[DD-PBE0 on HSE06 geometries] wurtzite gallium nitride [P6_3mc, #186], N-site As adjacent to Ga-site Fe, charge 0, spin 5/2, about C3v symmetry, nucleus: Ga with 4 N at 1.94 to 1.96 Å, 3.22 Å from the atom with the most spin, mean of 6 alike (remark: the isotropic part lacks core polarization): A_iso(⁶⁹Ga) = 8.24 MHz, anisotropic part (A∥ − a_iso)/2 of the ⁶⁹Ga hyperfine interaction = 1.01 MHz
[PBEsol on HSE06 geometries] beta-gallium oxide, O-site S, charge +1, spin 1/2, on the O site with 3 Ga at a mean 1.91 Å, about C1 symmetry, nucleus: Ga with 5 O at 1.92 to 2.12 Å and 1 S at 2.32 Å, 2.32 Å from the atom with the most spin (remark: this charge is never the stable one; the isotropic part lacks core polarization): A_iso(⁶⁹Ga) = -27.3 MHz, anisotropic part (A∥ − a_iso)/2 of the ⁶⁹Ga hyperfine interaction = -0.02 MHz